GGA-PBE predicts that a C_P center in Al₂NP in R3m (1 in 7) (remark: doubtful: the moment doesn't fit the electron count, so bands are partly filled on this k-mesh) has a total magnetization of the cell of 0.553 μB and a largest single-site spin moment (m_max) of 0.044 μB.
r2SCAN meta-GGA predicts that a Hg_B center in zinc blende boron monophosphide (1 in 27) (remark: doubtful) has a total magnetization of the cell of 0.406 μB and a largest single-site spin moment (m_max) of 0.049 μB.
r2SCAN+D3(BJ) gives a S_P center (8-fold site) in Sr₃P₄ in Cc (1 in 16) a total magnetization of the cell of 1 μB and a largest single-site spin moment (m_max) of 0.184 μB.
HSEsol gives a neutral H interstitial in AgAlO2 in P63/mmc (32-atom cell) (remark: doubtful) a total magnetization of the cell of 0.500 μB and a largest single-site spin moment (m_max) of 0.081 μB.
GGA-PBE gives a neutral Mo_Se center (site 5 of 7) in W₃MoSe₇Te in P3m1 (36-atom cell) a total magnetization of the cell of 2 μB and a largest single-site spin moment (m_max) of 1.915 μB.
PBE+D3(BJ) predicts that a neutral v_Mo center (site 1 of 4) in Mo₄S₇Se in P3m1 (48-atom cell) (remark: doubtful: the moment doesn't fit the electron count, so bands are partly filled on this k-mesh) has a total magnetization of the cell of 1.874 μB and a largest single-site spin moment (m_max) of 0.191 μB.
SCAN predicts that a neutral Cd vacancy in CdBe3SSe3 in R3m (32-atom cell) (remark: doubtful) has a total magnetization of the cell of 1.959 μB.
GGA-PBE predicts that a P_O center (next to 1 Ga and 3 In) in indium gallium zinc oxide (InGaZnO₄) in R3m (1 in 16) (remark: doubtful) has a total magnetization of the cell of 1 μB.
LAK gives a Sb_Mg center in CaMgF₄ in Cmmm (1 in 4) a total magnetization of the cell of 1 μB and a largest single-site spin moment (m_max) of 0.360 μB.
GGA-PBE gives an Al_Ge center (site 2 of 2) in Ge₅HfN₈ in I4̄ (1 in 10) a total magnetization of the cell of 0.980 μB and a largest single-site spin moment (m_max) of 0.033 μB.
GGA-PBE predicts that a neutral Si vacancy (site 4 of 4) in Ge2Si in P3m1 (36-atom cell) (remark: doubtful) has a total magnetization of the cell of 0.260 μB and a largest single-site spin moment (m_max) of 0.014 μB.
GGA-PBEsol predicts that a neutral Ti vacancy in Cd2TiSnO6 in R3 (40-atom cell) has a total magnetization of the cell of 4 μB and a largest single-site spin moment (m_max) of 0.405 μB.
GGA-PBE gives a neutral v_Sc center (site 1 of 2) in Sc₂GaAl₃N₆ in Cm (36-atom cell) (remark: doubtful: the moment doesn't fit the electron count, so bands are partly filled on this k-mesh) a total magnetization of the cell of 1.629 μB and a largest single-site spin moment (m_max) of 0.721 μB.
GGA-PBE gives Ge substituting for Sb in KSbO3 in R-3 (1 in 8) a total magnetization of the cell of 1 μB and a largest single-site spin moment (m_max) of 0.137 μB.
GGA-PBE predicts that a neutral Ge vacancy in ZrGeO4 in Cmmm (24-atom cell) has a total magnetization of the cell of 4 μB and a largest single-site spin moment (m_max) of 1.048 μB.
GGA-PBEsol predicts that a Se_Cl center in Cs₂ClBr in P4/mmm (1 in 8) has a total magnetization of the cell of 0.998 μB and a largest single-site spin moment (m_max) of 0.473 μB.